Calculated properties

Formula  Symmetry  Case  Theory  Remark  Result
wurtzite-derived ZnSiN2  -  Co on the Zn site (CoZn), 1 in 8  HSE06  -  calculated widest gap in the density of states around EF 4.412 eV; calculated electronic gap between occupied and empty levels 4.412 eV; M_tot per cell 3 Bohr magnetons; largest atomic spin magnetic moment 2.552 Bohr magnetons
Hf2Zr2S7Se  P3m1  Br on the S site (BrS) (site 1 of 7), 1 in 28  HSE06+D3(BJ)  doubtful  calculated widest gap in the density of states around EF 0.743 eV; M_tot per cell 0.500 Bohr magnetons; largest atomic spin magnetic moment 0.062 Bohr magnetons